compound & symmetry & theory & volume [Å^3/atom] \\
\hline
Ag3TeSe3Cl & R3m & DFT-HSE06 & 28.8 \\